First-principles data

titanium hafnium tantalum selenide TiHfTaSe₆ (P3m1), Taᵢ (q = 0) defect, periodic cell with 36 atoms by r2SCAN -> DOS within ~0.4 eV of EF 0.409 states/eV per atom
scandium iron tin oxide ScFe₂SnO₆ (R3), Sb_Sn defect, substitution level 1/4 by PBEsol -> DOS within ~0.4 eV of EF 0.620 states/eV per atom, spin polarisation near the Fermi level 0.81 %, total spin magnetic moment of the cell 0.135 Bohr magnetons, largest local spin magnetic moment μ_spin 3.508 Bohr magnetons
Cu3AsS4 (I-42m), Sb substituting for S, 1 in 16 by r2SCAN+SOC -> DOS within ~0.4 eV of EF 0.259 states/eV per atom
CaMnRuGe2 (I-4m2), Cd substituting for Ca, 1 in 5 by r2SCAN -> DOS within ~0.4 eV of EF 0.443 states/eV per atom, spin polarisation near the Fermi level -13.60 %, total spin magnetic moment of the cell 15.3 Bohr magnetons, largest local spin magnetic moment μ_spin 3.483 Bohr magnetons
La₆PS₅ (C2/m) by MVS -> DOS within ~0.4 eV of EF 0.469 states/eV per atom
L12 PtCu₃, Mo_Cu defect, substitution level 1/24 by r2SCAN+rVV10 -> DOS within ~0.4 eV of EF 0.377 states/eV per atom
silver selenide Ag₅Se (P6̄2m) by LDA -> DOS within ~0.4 eV of EF 0.206 states/eV per atom
Bi5S8 (F-43m), neutral S vacancy (4-fold site), 26-atom cell by r2SCAN+SOC -> DOS within ~0.4 eV of EF 0.019 states/eV per atom
strontium ruthenium cobalt arsenide SrRuCoAs₂ (I4̄m2) by PBEsol -> DOS within ~0.4 eV of EF 0.473 states/eV per atom
zirconium silicide Zr₅Si₄ (P6₃/mcm), V_Si (q = 0) defect (8-fold site), periodic cell with 36 atoms by r2SCAN+D3(BJ)-ATM -> DOS within ~0.4 eV of EF 0.505 states/eV per atom
TaNbPt2Si2 (Pmn21) by WC -> DOS within ~0.4 eV of EF 0.546 states/eV per atom
Ca6Zn5Ga (C2/m), Al substituting for Zn (site 2 of 3), 1 in 15 by HSE06 -> DOS within ~0.4 eV of EF 0.488 states/eV per atom
intermetallic Ca₄Au₅In (P4/mmm) by r2SCAN -> DOS within ~0.4 eV of EF 0.520 states/eV per atom
YCo3Ga2 (P6/mmm), Ti substituting for Y (6-fold site), 1 in 6 by r2SCAN (remark: doubtful) -> DOS within ~0.4 eV of EF 0.623 states/eV per atom, spin polarisation near the Fermi level -28.52 %, total spin magnetic moment of the cell 20.6 Bohr magnetons, largest local spin magnetic moment μ_spin 1.892 Bohr magnetons
TaSiGe (Fmm2) by HSE06 -> DOS within ~0.4 eV of EF 0.235 states/eV per atom, alloy formation enthalpy from the I4/mmm parent compounds TaGe₂ and TaSi₂ 18.95 meV per atom
platinum silver fluoride PtAgF₄ (Fmmm), Rh_Pt defect, substitution level 1/4 by HSE06 (remark: doubtful: it relaxed to a cell whose proportions differ from the given one's by over 8%) -> DOS within ~0.4 eV of EF 0.010 states/eV per atom, total spin magnetic moment of the cell 5 Bohr magnetons, largest local spin magnetic moment μ_spin 1.394 Bohr magnetons
intermetallic Au₆Cu₂Ga (C2/m) by HISS -> DOS within ~0.4 eV of EF 0.219 states/eV per atom
intermetallic Pd₃In₇ (Im3̄m), Sb_Pd defect, substitution level 1/12 by r2SCAN -> DOS within ~0.4 eV of EF 0.276 states/eV per atom
intermetallic ZrAuZn₂ (F4̄3m), V_Zn (q = 0) defect (next to 4 Zn and 4 Zr), periodic cell with 32 atoms by PBEsol -> DOS within ~0.4 eV of EF 0.301 states/eV per atom
Sc6As2SeS (Pm) by HISS -> DOS within ~0.4 eV of EF 0.416 states/eV per atom
intermetallic SrAg₂InGa (Imm2) by HSEsol -> DOS within ~0.4 eV of EF 0.379 states/eV per atom
hafnium zirconium palladium antimonide Hf₃Zr₃PdSb₂ (P31m), Pd_Sb (q = 0) defect, periodic cell with 27 atoms by HSE06 -> DOS within ~0.4 eV of EF 0.642 states/eV per atom
barium titanium ruthenium oxide Ba₂TiRuO₆ (Fm3̄m), V_Ru (q = 0) defect, periodic cell with 40 atoms by vdW-DF3-opt1 (remark: doubtful: the average over energy may be far from the value at the Fermi level itself, and can even change the other way) -> DOS within ~0.4 eV of EF 0.513 states/eV per atom
intermetallic Hf₄AuZn₃ (Pmm2) by MS0 -> DOS within ~0.4 eV of EF 0.862 states/eV per atom